Calculated properties

Within Stillinger-Weber (force field), HgZn6Se7 (R3m) is found to have a C44 of 22.41 GPa, a Hill-averaged Poisson ratio of 0.317, a longitudinal wave speed c<sub>L</sub> in a polycrystal of 4.078 km s⁻¹, a transverse wave speed c<sub>T</sub> in a polycrystalline solid of 2.112 km s⁻¹ and a Debye temperature derived from elastic moduli of 245.8 K.
Within MACE-MPA-0 (machine-learned potential), W<sub>5</sub>VN<sub>6</sub> (P3m1) (remark: doubtful: the cell is unstable against strain in DFT) is found to have a C44 of 46.92 GPa, a Hill-averaged Poisson ratio of 0.372, a longitudinal wave speed c<sub>L</sub> in a polycrystal of 4.622 km s⁻¹, a transverse wave speed c<sub>T</sub> in a polycrystalline solid of 2.084 km s⁻¹ and a Debye temperature derived from elastic moduli of 309.6 K.
MgY (Pm-3m) (on the lattice of MgLa) was studied in DFT (PBEsol), where its C44 equals 32.94 GPa, its longitudinal wave speed c<sub>L</sub> in a polycrystal equals 4.121 km s⁻¹, its transverse wave speed c<sub>T</sub> in a polycrystalline solid equals 2.437 km s⁻¹ and its Debye temperature derived from elastic moduli equals 259.0 K. In the lab, unstrained MgY (Pm-3m) shows a C44 of 39 GPa.
Within AM05, W<sub>2</sub>CrMn (Fm-3m) is found to have a C44 of 124.0 GPa, a Hill-averaged Poisson ratio of 0.317, a longitudinal wave speed c<sub>L</sub> in a polycrystal of 5.703 km s⁻¹, a transverse wave speed c<sub>T</sub> in a polycrystalline solid of 2.952 km s⁻¹ and a Debye temperature derived from elastic moduli of 416.5 K.